At the LDA level, Ni substituting for N in CN (Pnnm) (1 in 24) (remark: doubtful: it includes the strain energy of another functional's geometry) shows a substitution energy E_sub of 4.94 eV. At the PET-MAD-S 1.6 (machine-learned potential) level, fluorine substituting for carbon (6-fold site) in rhombohedral tetraaluminium tricarbide (R-3m) (1 out of 21) shows a substitution energy E_sub of -1.90 eV. At the PBEsol level, antimony substituting for silicon (site 3 of 3) in Au5Ca4Si3 (Cm) (1 out of 9) shows a substitution energy E_sub of -0.02 eV. According to HSE06, P substituting for S (site 4 of 4) in Hg2ZnS2Se (Cm) (1 in 12) (remark: doubtful: it includes the strain energy of another functional's geometry) has a substitution energy E_sub of 2.15 eV. At the r2SCAN level, niobium substituting for zirconium in Rh4ZrMg2Ge (P4/mmm) (1 out of 4) shows a substitution energy E_sub of 1.26 eV. According to SevenNet-l3i5 (machine-learned potential), N substituting for Se in rock-salt PbSe (Fm-3m) (1 in 16) has a substitution energy E_sub of 3.21 eV. At the HSE06 level, aluminum substituting for gallium in GaTi4N2 (Cmcm) (1 out of 6) shows a substitution energy E_sub of 0.55 eV. According to r2SCAN, iridium substituting for magnesium in wurtz-stannite Cu2MgSiS4 (1 out of 4) has a substitution energy E_sub of 4.70 eV. At the r2SCAN level, hafnium substituting for scandium in CsCl-type AuSc (1 out of 16) shows a substitution energy E_sub of 0.90 eV. At the TM level, bismuth substituting for antimony in PdHfSb (Pnma) (1 out of 8) (remark: doubtful: it includes the strain energy of another functional's geometry) shows a substitution energy E_sub of 1.16 eV. At the OFR2 level, tungsten substituting for zirconium in Ir6ZrHf (P4/mmm) (1 out of 4) (remark: doubtful: it includes the strain energy of another functional's geometry) shows a substitution energy E_sub of 1.22 eV. At the HSE06 level, bromine substituting for tellurium (4-fold site) in VCr4Te8 (P-3m1) (1 out of 16) (remark: doubtful: it includes the strain energy of another functional's geometry) shows a substitution energy E_sub of -0.66 eV. At the PET-OMat-S (machine-learned potential) level, bismuth substituting for selenium (next to 1 Cd and 3 Zn) in ZnCdSe2 (C2) (1 out of 18) shows a substitution energy E_sub of 2.57 eV. According to r2SCAN, rhodium substituting for platinum in L12 Cu3Pt (1 out of 8) has a substitution energy E_sub of 0.86 eV. According to MACE-MPA-0 (machine-learned potential), Co substituting for Cu (next to 5 Al, 2 Cu and 3 Pt) in Pt2Cu3Al4 (P2/m) (1 in 12) has a substitution energy E_sub of -0.19 eV. According to vdW-DF-C09, silicon substituting for gallium in Ga2InScN4 (C2/m) (1 out of 8) (remark: doubtful: it includes the strain energy of another functional's geometry) has a substitution energy E_sub of 0.11 eV.